Co migration along the Σ5 (310)[001] symmetric tilt grain boundary in fcc Rh; r2SCAN (remark: this method missed its lab check); migration barrier of the pair of substitutional Co and a vacancy on Rh sites (along [001]): 0.88 eV; migration barrier of the pair of substitutional Co and a vacancy on Rh sites (along [1-30]): 0.94 eV